DFT results

* Ir2Rh6Cr (C2/m, monoclinic): r²SCAN ΔEf -0.07 eV atom⁻¹
* ZrY3Na3S8 (R-3m, rhombohedral): r²SCAN ΔEf -2.08 eV atom⁻¹
* Sr2Pd3O8 (C2/m): r²SCAN ΔEf -1.39 eV atom⁻¹
* C18H14N4S3 (C2/c): r2SCAN+rVV10 ΔEf 0.04 eV atom⁻¹
* La3SbO7 (P-1, triclinic): r²SCAN ΔEf -3.14 eV atom⁻¹
* BiAuPd (Cmcm, orthorhombic): r²SCAN ΔEf -0.15 eV atom⁻¹
* Pu2NaRbBr8 (P2/m, monoclinic): r2SCAN+rVV10 ΔEf -1.87 eV atom⁻¹
* FeTaSi (P-62m, hexagonal): r²SCAN ΔEf -0.52 eV atom⁻¹
* Eu2Ge2Se5 (P21/c): r2SCAN+rVV10 ΔEf -1.22 eV atom⁻¹
* Ga4Sc3La (Pmma, orthorhombic): r²SCAN ΔEf -0.58 eV atom⁻¹
* Fe2CuZn (Cmm2): r²SCAN ΔEf 0.01 eV atom⁻¹
* C9H10NO9Tb (P-1, triclinic): r2SCAN+rVV10 ΔEf -0.98 eV atom⁻¹
* Fe4GeAs3 (Pm, monoclinic): r²SCAN ΔEf -0.05 eV atom⁻¹
* gamma-BeLi2SiO4: r²SCAN ΔEf -2.82 eV atom⁻¹
* Ag2CuF4 (Cmmm): r2SCAN+U ΔEf -1.44 eV atom⁻¹
* Al3Ir2CoZrHf2 (Amm2, orthorhombic): r²SCAN ΔEf -0.84 eV atom⁻¹
* Ca2Pt7AlSi3 (I-4m2): r²SCAN ΔEf -0.98 eV atom⁻¹
* SnRhCuSe4 (Imma, orthorhombic): r²SCAN ΔEf -0.48 eV atom⁻¹
* Co5O8 (C2, monoclinic): r2SCAN+U ΔEf -1.08 eV atom⁻¹
* NpSc2FeO8 (Cmmm, orthorhombic): r2SCAN+U ΔEf -2.97 eV atom⁻¹
* ZnCu2Hf (P63/mmc, hexagonal): r²SCAN ΔEf -0.20 eV atom⁻¹
* HfInTe2 (P-3m1, trigonal): r2SCAN+rVV10 ΔEf -0.64 eV atom⁻¹
* BaPdSi2 (Cmcm): r²SCAN ΔEf -0.55 eV atom⁻¹
* IrSr2NaO6 (P21/c, monoclinic): r²SCAN ΔEf -1.95 eV atom⁻¹
* CrP4O12 (P21): r2SCAN+U ΔEf -2.25 eV atom⁻¹
* BiNbO4 (C2): r²SCAN ΔEf -2.20 eV atom⁻¹
* Ca4Ge5Si2 (P2/m, monoclinic): r²SCAN ΔEf -0.50 eV atom⁻¹
* RuSnBaO6 (P-31c, trigonal): r²SCAN ΔEf -1.75 eV atom⁻¹
* Pt5Mg6 (Cmmm, orthorhombic): r²SCAN ΔEf -0.83 eV atom⁻¹
* Al2LaBaGe2 (P-3m1, trigonal): r²SCAN ΔEf -0.66 eV atom⁻¹
* Re4Sr7O19 (C2/m, monoclinic): r²SCAN ΔEf -2.57 eV atom⁻¹
* CeNaP2Se6 (P21/c, monoclinic): r2SCAN+rVV10 ΔEf -0.92 eV atom⁻¹